Tl2Cu2SiTe4 (Ibam)
functional: r2SCAN+rVV10
volume: 27.4 Å³/atom

ScB3S6 (P31c)
functional: r2SCAN+rVV10
energy of formation: -0.88 eV/atom